Simulation summary

1. C12H10P2Te2 in P1, at 4 GPa: SOGGA11-X theoretical Eg^dir 2.714 eV
2. Pb3CdS4 in Amm2: B1WC theoretical energy band gap 1.25 eV
3. LiBi4Nb3O14 in C2/c, +3% shear strain between [001] and [010]: PBEsol mh* (harmonic average over directions) 1.209 m0, energy relative to the unstrained structure 2.127 meV/atom, shear stress τ 1.690 GPa
4. CsK2InBr4 in I4/mmm, at 4 GPa: r2SCAN-L average electron effective mass 0.42 m0
5. Pb5S2SeTe2 in I4mm: PBEsol mh* (harmonic average over directions) 0.229 m0, median of the energy distribution of optical transitions 2.197 eV
6. Ti3Co3NiPtAl2 in Cm, -1.2% uniaxial strain along [010]: MACE-MPA-0 (machine-learned potential) energy relative to the unstrained structure 0.737 meV/atom, uniaxial stress (+ tensile, − compressive) -1.371 GPa
7. Zr3TaSe8 in P2/m: HSE06 density of states N(E) averaged over approximately EF ± 0.4 eV 0.231 states/eV per atom
8. ScSb (scandium antimonide) in P4/mmm: OFR2 density of states N(E) averaged over approximately EF ± 0.2 eV 1.222 states/eV per atom, average vF 3.049 10⁵ m/s
9. PtTe in P42/m: r2SCAN mass per unit volume 11.13 g/cm3, average nearest-neighbor distance 2.604 Å, lattice parameter a 7.213 Å, c 7.402 Å, average Te-site bond length (4 nearest neighbors) 2.618 Å
10. Cs2Ba2PAs in P4mm: LDA (remark: doubtful) mh* (harmonic average over directions) 1.001 m0
11. CsK2RhO2 in I4/mmm, +3% biaxial strain in the (001) plane: LDA magnetic moment per atom 0.33 μB per atom
12. Mo4HfSiN2 in P-6m2: HSE06 atomic volume 13.5 Å³ per atom
13. calcium metagermanate wollastonite, +0.8% biaxial strain in the (001) plane: r2SCAN (remark: doubtful) mh* (harmonic average over directions) 4.771 m0
14. Mg4Sn3S7 in Imm2, at 1.5 GPa: GW (G0W0 from r2SCAN) theoretical energy band gap 0.57 eV
15. Sc4Pd3 in R-3m: HSE06 formation energy from the elements -0.87 eV/atom
16. Ti4N3 in I4/mmm: SevenNet-0 (machine-learned potential) formation energy from the elements -1.65 eV/atom